| formula | system | functional | remark | result |
|---|---|---|---|---|
| Al_Si–H complex near the Si(001)/SiO2 interface | located in Si, interface 1 at a distance of 3.6 Å | HISS | one site in one model; one charge is only metastable; the passivant doesn't stay bonded at the defect; the same calculation in HSE06 missed its lab check | E_t − E_v (0/-2), Si 1.84 eV |
| O vacancy near the interface of HfO2/SiO2 on the Si(110) substrate | in amorphous SiO2, 1.9 Å from interface 1 with the upper Si(110) face, site coordinated by 2 Si | HSE | one site in one model; one charge is only metastable; the defect moves or rebonds away from this site; not converged with the cell's size; this method missed its lab check | E_t − E_v (+2/0), Si -0.18 eV; (+2/0) charge transition level below the CBM of Si 1.30 eV; (+2/0) charge transition level above the VBM of amorphous SiO2 3.43 eV; E_c − E(+2/0), amorphous SiO2 4.05 eV; (+2/0) charge transition level above the VBM of amorphous HfO2 2.68 eV; E_c − E(+2/0), amorphous HfO2 2.88 eV |
| V_O–2H complex near the Si4O5N2/Si(001) interface | located in Si, interface 2 at a distance of 0.6 Å | HISS | one site in one model; a metastable level in HSE06; the same calculation in HSE06 missed its lab check | E_t − E_v (+2/+1), Si 0.82 eV |